DFT results

AuAg4In (Cmmm, #65) by HSE => softest optical mode frequency at q = 0 (negative if unstable) 65.37 cm-1
Sr3Li2Zn2Sb4 (P-3m1, #164) by MACE-MPA-0 (machine-learned potential) => softest optical mode frequency at q = 0 (negative if unstable) 32.76 cm-1
AgSbS16F6 (C2/c, #15), under an applied pressure of 0.5 GPa by r2SCAN+D3(BJ) => softest optical mode frequency at q = 0 (negative if unstable) 25.22 cm-1
W5As4 (I4/m, #87) by PET-OMAD-S (machine-learned potential) => softest optical mode frequency at q = 0 (negative if unstable) 97.28 cm-1